{"formula": "tetragonal Zn2CuMgSe4", "sg": "I-42m", "xc": "r2SCAN", "density [g/cm³]": 4.823, "mean distance to the nearest neighbour [Å]": 2.431, "lattice constant a [Å]": 5.646, "lattice constant c [Å]": 11.55, "mean distance from the Cu site to its 4 nearest neighbours [Å]": 2.397}
{"formula": "ScHfRh2", "sg": "Fm-3m", "xc": "r2SCAN", "density [g/cm³]": 10.54, "mean distance to the nearest neighbour [Å]": 2.800, "lattice constant a [Å]": 6.467, "mean distance from the Hf site to its 8 nearest neighbours [Å]": 2.800}